DFT results

crystal, space group, functional, bulk elastic modulus [GPa]
Zn2Hf2BiSb, Imma, PET-OMAD-S (machine-learned potential), 79